First-principles data

[HSE06] cubic C (carbon) in Fd-3m, no. 227, Li(i), neutral, 1 unpaired electron (remark: from a small supercell, whose images affect the defect strongly): distance from Li to each of its 6th through 7th closest C neighbors = 1.82 Å, Li–C stretching force constant for the 6th to 7th nearest C atoms = 7.0 eV/Å², distance from Li to each of its 8th through 9th closest C neighbors = 1.85 Å, Li–C stretching force constant for the 8th to 9th nearest C atoms = 6.1 eV/Å², separation between lithium and its 10th closest neighboring carbon atom = 1.95 Å, Li–C stretching force constant for the 10th nearest C atom = 3.5 eV/Å²